Computed values

DFT (r2SCAN) run on InGaZnO4 in a low-density amorphous state at 5.53 g/cm³, Zn atom (bonded to 4 O; 3.74 Å from the defect) at interstitial H (charge -1; as a hydroxyl; nearest metals Ga at 2.3 Å, Zn at 2.4 Å, Zn at 2.7 Å, Ga at 2.8 Å and In at 2.9 Å) (remark: not checked against measurements; a learned potential made the glass; metals trap two of the electrons, and in HSE06 such forms are almost never as stable as charge +1; without the cell's charged background, about 0.2 eV higher per unit of positive charge; with the core hole its sign may differ) finished: initial-state ΔBE(Zn 1s) vs. the Zn mean in the defect-free film = 0.22 eV, change in the atom's initial-state Zn 1s binding energy on introducing the defect = 0.54 eV